First-principles data

* SrZnSnSe4 (I222): r2SCAN with spin-orbit coupling spin splitting at the valence edge in r2SCAN 1 meV, Rashba coefficient of the valence edge in r2SCAN 0.07 eV Å, share of the valence edge's spins on one axis in r2SCAN 90 %, overall share of the valence edge's spins on one axis in r2SCAN 64 %, spin splitting at the conduction edge in r2SCAN 0.000 meV